First-principles data

Ti3Ni2Zn (P4/mmm) | DFT-r2SCAN | formation energy: -0.28 eV/atom
LiNaPb2Cl6 (R3), R3 order with 12% unlike pairs | PET-OMAD-S (machine-learned potential) | formation energy: -1.40 eV/atom
RbCrSe2O8 (No. 147) | DFT-PBEsol | formation energy: -1.21 eV/atom
LaRuVSi2 (No. 119) | PET-OMat-S (machine-learned potential) | formation energy: -0.64 eV/atom
TiTaNiAl5 (No. 3) | DFT-r2SCAN | formation energy: -0.33 eV/atom
Ge4H11NO2Te (Pmn21) | rVV10 | formation energy: 0.00 eV/atom
Ru4CuAl5 (P4/mmm) | DFT-r2SCAN | formation energy: -0.67 eV/atom
Zr2Ti4FeAs2 (No. 38) | DFT-HSE06 (remark: doubtful: it includes the strain energy of another functional's geometry) | formation energy: -0.48 eV/atom
Sc3Pd2Ag (No. 123) | r²SCAN+rVV10 | formation energy: -0.71 eV/atom
ScTiCo2 (No. 123) | DFT-r2SCAN | formation energy: -0.41 eV/atom
VWMoMn (No. 131) | MACE-MPA-0 (machine-learned potential) | formation energy: -0.07 eV/atom
Cd2ZnTe3 (Immm) | SevenNet-0 (machine-learned potential) | formation energy: -0.27 eV/atom
Nb3Co4Ge4 (No. 71) | SevenNet-l3i5 (machine-learned potential) | formation energy: -0.40 eV/atom
BaSn2 (No. 191) | rVV10+SOC | formation energy: -0.54 eV/atom
NaCuMnTeSe (No. 156) | SOGGA (remark: doubtful: it includes the strain energy of another functional's geometry) | formation energy: -0.35 eV/atom
ordered Fe3Ga0.5In0.5 (No. 123) | AM05 | formation energy: 0.01 eV/atom